According to LAK, CS2 (Pa-3, cubic) (remark: doubtful: it includes the strain energy of another functional's geometry) has a total energy with respect to the Cmce structure of 1651 meV atom⁻¹.

According to DFT-LDA, CSe2 (Pa-3) has a total energy with respect to the Cmce structure of 661.2 meV atom⁻¹.